Task: estimate the r²SCAN result for a freestanding sheet of yttrium iodide (on the lattice of NpI3).
Answer: effective mass of electrons 0.65 mₑ

Q: What does GLLB-SC give for CH₄N₂Se (space group P4/nmm, No. 129) (at 0.5 GPa)?
A: The effective mass of electrons is 0.95 mₑ.

Task: estimate the GGA-PBEsol result for elpasolite cesium sodium indium chloride.
Answer: effective mass of electrons 0.42 mₑ

Task: estimate the HSE result for CsNaPdSi₂ (space group P6̄m2, No. 187).
Answer: effective mass of electrons 0.36 mₑ

Task: estimate the LDA result for Na₂InBiI₆ (space group R3, No. 146) (-1% biaxial strain in the (0001) plane) (remark: doubtful).
Answer: effective mass of electrons 0.57 mₑ

Task: estimate the r²SCAN+D3(BJ) result for C5BCl2MnO5 (space group Fdd2) (at 1 GPa).
Answer: effective mass of electrons 2.14 mₑ

Q: What does GGA-PBEsol give for Ba₂Al₂O₅ (space group Immm, No. 71)?
A: The effective mass of electrons is 0.50 mₑ.

Task: estimate the r²SCAN+D4 result for boron monoselenide (space group R3̄m, No. 166) (at 3 GPa).
Answer: effective mass of electrons 0.32 mₑ

Q: What does rev-vdW-DF2 give for C₂Cl₄N₃P (space group Cmcm, No. 63)?
A: The effective mass of electrons is 4.87 mₑ.

Task: estimate the GFN1-xTB (tight binding) result for karrooite (magnesium dititanate) (+5.4% shear strain between [010] and [100]) (remark: doubtful).
Answer: effective mass of electrons 2.28 mₑ

Task: estimate the r²SCAN result for PdNb2O6 (space group C2/m) (remark: doubtful).
Answer: effective mass of electrons 1.68 mₑ

Task: estimate the r²SCAN result for willemite-II silicon nitride (+0.5% biaxial strain in the (001) plane) (remark: doubtful).
Answer: effective mass of electrons 0.59 mₑ
In the lab, Si3N4 (amorphous) shows an electron mass of 0.5 m_e (film, approximate value).

Task: estimate the HSE06+D3(BJ) result for C₄₀H₄₂ (space group P1̄, No. 2) (at 1 GPa).
Answer: effective mass of electrons 2.55 mₑ

Task: estimate the r²SCAN+D3(BJ) result for C₁₀H₁₀O₂S₂ (space group C2/c, No. 15) (+0.75% biaxial strain in the (010) plane).
Answer: effective mass of electrons 2.40 mₑ

Task: estimate the mBEEF result for rhombohedral UCdO₄ (remark: doubtful).
Answer: effective mass of electrons 3.86 mₑ

Task: estimate the LDA result for cesium lead bromide (space group P4/mbm, No. 127) (-3% uniaxial strain along [001], other dimensions held) (remark: doubtful: the result may have an error that comes from the set-up or the analysis).
Answer: effective mass of electrons 0.25 mₑ